DFT results

DFT (PBEsol) gives adsorbed atomic O on the (110) surface of RuAl (space group Pm-3m) (unreconstructed, with the step along [1-11], on the vicinal (5 4 -1) surface with terraces 10.9 Å wide, one O per 10.3 Å of step, with O at the step, bonded to 1 Al of the step's edge, 1 Ru of the step's edge and 1 Ru of the terrace) a Δz above the unrelaxed step-edge atoms of 1.05 Å, a lateral offset from the unrelaxed step edge toward the lower terrace of -0.68 Å and a shortest O-Al interatomic distance of 1.80 Å.
DFT (PBEsol) gives adsorbed atomic I on the (111) surface of Cu (space group Fm-3m) (unreconstructed, with the A step (close-packed, with a square microfacet), on the vicinal (557) surface with terraces 12.4 Å wide, one I per 7.6 Å of step, with I at the step, in an hcp hollow, bonded to 2 Cu of the step's edge and 1 Cu of the terrace) a Δz above the unrelaxed step-edge atoms of 2.07 Å, a lateral offset from the unrelaxed step edge toward the lower terrace of -0.47 Å and a shortest I-Cu interatomic distance of 2.56 Å.
DFT (PBEsol) gives the cobalt impurity atom on the (111) facet of cubic Pt (platinum) (space group #225) (unreconstructed, with the B step (close-packed, with a triangular microfacet), on the vicinal (332) surface with terraces 12.8 Å wide, one Co per 8.3 Å of step, with Co in place of a top-layer Pt atom at the step's foot) a Δz above the unrelaxed step-edge atoms of -2.22 Å, a lateral offset from the unrelaxed step edge toward the lower terrace of 0.92 Å and a shortest Co-Pt interatomic distance of 2.68 Å.